Calculated properties

GGA-PBE gives tetragonal Ga2YLaO6 (P4/mmm, no. 123) (remark: doubtful) a harmonic average of the effective mass of holes over crystal directions of 0.876 m0.
PBEsol+U gives hexagonal Zn3LuPAs2 (P-6m2, no. 187) (uniaxial [0001] strain of -0.5%) (remark: doubtful) a harmonic average of the effective mass of holes over crystal directions of 0.278 m0.
GGA-PBE predicts that rhombohedral GaScMg3O6 (R3m, no. 160) (+1.5% shear deformation between [1-100] and [0001]) has a harmonic average of the effective mass of holes over crystal directions of 1.248 m0.
r²SCAN gives monoclinic Ti2CaBaO6 (Pm, no. 6) a harmonic average of the effective mass of holes over crystal directions of 1.239 m0.
r2SCAN+rVV10 gives hexagonal AlB3N4 (P-6m2, no. 187) a harmonic average of the effective mass of holes over crystal directions of 1.232 m0.
rev-vdW-DF2 gives W3MoSe8 (Imm2) (+3% uniaxial strain along [001]) a harmonic average of the effective mass of holes over crystal directions of 0.840 m0.
optB88-vdW gives orthorhombic AgCsCl2 (Cmcm, no. 63) a harmonic average of the effective mass of holes over crystal directions of 1.414 m0.
GGA-PBEsol gives TlBr (Pm-3m) (on the lattice of TlCl) a harmonic average of the effective mass of holes over crystal directions of 0.221 m0. Experimentally, unstrained TlBr (cubic, Pm-3m) has a hole mass of 0.7 m_e (polaron).
mBJ predicts that orthorhombic TiHfSr2O6 (Amm2, no. 38) (remark: doubtful) has a harmonic average of the effective mass of holes over crystal directions of 1.605 m0.
GGA-PBEsol gives alpha-AlCuCl4 (+3% shear deformation between [001] and [110]) a harmonic average of the effective mass of holes over crystal directions of 2.523 m0, an E(ε) − E(0) of 0.818 meV/atom and a tangential stress of 0.365 GPa.
GFN1-xTB (tight binding) gives cubic PbSi5N8 (F-43m, no. 216) a harmonic average of the effective mass of holes over crystal directions of 0.713 m0, an isotropic shear modulus μ (Hill approximation) of 136.7 GPa, a Hill Young's modulus EH of 334.2 GPa, an elastic stiffness c11 of 356.4 GPa and an elastic stiffness c12 of 122.9 GPa.
WC gives trigonal HfSiC2 (P3m1, no. 156) ((0001) biaxial strain, ε = +1.5%) (remark: doubtful) a harmonic average of the effective mass of holes over crystal directions of 2.015 m0.
r²SCAN gives monoclinic Al3Ga2BN6 (Cm, no. 8) a harmonic average of the effective mass of holes over crystal directions of 0.700 m0.
r2SCAN+D3(BJ) gives tetragonal ordered Rb0.6Na0.4Br (I4/mmm, no. 139) ((001) biaxial strain, ε = +3%) a harmonic average of the effective mass of holes over crystal directions of 1.822 m0, an E(ε) − E(0) of 7.659 meV/atom and a mean in-plane stress (negative in compression) of 1.059 GPa.
GGA-PBEsol gives rhombohedral Ti2SrBaO6 (R3m, no. 160) ((0001) biaxial strain, ε∥ = +2%, ε⊥ = 0) a harmonic average of the effective mass of holes over crystal directions of 1.266 m0, an E(ε) − E(0) of 10.04 meV/atom and a mean in-plane stress (negative in compression) of 6.469 GPa.
GGA-PBEsol predicts that Cs2PdF6 (Fm-3m) (-2% uniaxial strain along [111]) (remark: doubtful) has a harmonic average of the effective mass of holes over crystal directions of 5.267 m0.
AM05 gives CaSrSn2O6 (P4/mmm) (at 6 GPa) (remark: doubtful) a harmonic average of the effective mass of holes over crystal directions of 1.006 m0.
rVV10 gives tetragonal ordered Sn0.625Ge0.375O (P4mm, no. 99) (P4mm-ordered, unlike-pair fraction 50%) a harmonic average of the effective mass of holes over crystal directions of 2.689 m0 and an energy relative to the ordered Cm structure of 0.492 meV/atom.
GGA-PBEsol predicts that InGa3Al2N6 (P3m1) (-0.75% biaxial strain in the (0001) plane) has a harmonic average of the effective mass of holes over crystal directions of 0.697 m0, an E(ε) − E(0) of 1.694 meV/atom and a mean in-plane stress (negative in compression) of -2.968 GPa.
vdW-DF-C09 predicts that monoclinic AlRbPBr (Cc, no. 9) has a harmonic average of the effective mass of holes over crystal directions of 1.718 m0.
r²SCAN gives W3MoO12 (Pmm2) (remark: doubtful) a harmonic average of the effective mass of holes over crystal directions of 1.612 m0.
GGA-PBEsol predicts that tetragonal Hf2CaPbO6 (P4/mmm, no. 123) (remark: doubtful) has a harmonic average of the effective mass of holes over crystal directions of 1.936 m0.
LDA predicts that tetragonal Hg2CdMg2Te5 (I-4m2, no. 119) has a harmonic average of the effective mass of holes over crystal directions of 0.150 m0.
LAK predicts that tetragonal TiCa2SiO6 (P4/mmm, no. 123) (remark: doubtful) has a harmonic average of the effective mass of holes over crystal directions of 1.142 m0.